DFT results

| Formula | Symmetry | Case | Theory | Remark | Result |
|---|---|---|---|---|---|
| AlAgPtY3Mg3 | P-6 | - | PBEsol | - | density of states within about 0.4 eV of the Fermi energy 0.693 states/eV per atom |
| tetrataenite (FeNi) | - | Ge(Fe), 1/16 substitution | r²SCAN+rVV10 | - | density of states within about 0.4 eV of the Fermi energy 0.596 states/eV per atom; spin polarisation of the electronic states near the Fermi level -49.99 %; total magnetic moment per cell 53.24 μ_B; highest spin magnetic moment among all atomic sites 2.968 μ_B |
| InAgScY | F-43m | neutral V(Sc), cell size N_atoms = 32 | HSE06 | - | density of states within about 0.4 eV of the Fermi energy 0.488 states/eV per atom |
| YbCuSb | P63/mmc | - | MVS | doubtful | density of states within about 0.4 eV of the Fermi energy 0.070 states/eV per atom |
| Sn4S5Te3 | P3m1 | neutral S(i), cell size N_atoms = 36 | r²SCAN+D3(BJ) | - | density of states within about 0.4 eV of the Fermi energy 0.213 states/eV per atom |
| Cu2AgPd3 | P4/mmm | neutral H(i), cell size N_atoms = 24 | HSE06 | - | density of states within about 0.4 eV of the Fermi energy 0.268 states/eV per atom |
| Al2CrTa3C2 | P3m1 | neutral V(Ta) (site 2 of 3), cell size N_atoms = 32 | TPSS | - | density of states within about 0.4 eV of the Fermi energy 0.462 states/eV per atom |
| cubic titanium carbide | - | La(Ti), 1/16 substitution | WC | - | density of states within about 0.4 eV of the Fermi energy 0.201 states/eV per atom |
| Ga2Zn2MgBa | P-3m1 | Al(Zn), 1/18 substitution | LDA | - | density of states within about 0.4 eV of the Fermi energy 0.452 states/eV per atom |
| Ge2SiC | R3m | Ga(Si) (next to 3 C and 1 Si), 12.5% Ga-doped | SCAN | - | density of states within about 0.4 eV of the Fermi energy 0.106 states/eV per atom |
| IrCoAg2Te4 | P2/m | - | LDA | - | density of states within about 0.4 eV of the Fermi energy 0.371 states/eV per atom |
| V3Rh | Pm-3n | - | mBEEF | - | density of states within about 0.4 eV of the Fermi energy 0.875 states/eV per atom |